Simulation summary

Q: What does r²SCAN give for interstitial O next to a vacancy of Al in Al6Re in Cmcm (vacancy on the 8g Al site, in a hole beside the vacant site) (remark: not checked against measurements)?
A: The defect formation energy relative to the lowest-energy O site at the Al-rich limit where a native defect becomes spontaneous is 2.48 eV, the defect formation energy relative to the lowest-energy O site at the Re-rich limit where a native defect becomes spontaneous is 2.03 eV and the formation energy above that of the most favorable O site, for chemical potentials at the middle of their allowed range is 2.25 eV.